Calculated properties

monoclinic ordered Hf0.75Zr0.25B (Cm, No. 8)
functional: r²SCAN+SOC
remark: doubtful: it includes the strain energy of another functional's geometry
HfB–ZrB mixing energy (Cmcm endmembers as reference): 3.321 meV per atom

HfZrB2 (Amm2)
functional: LDA
remark: doubtful: it includes the strain energy of another functional's geometry
HfB–ZrB mixing energy (Cmcm endmembers as reference): 5.748 meV per atom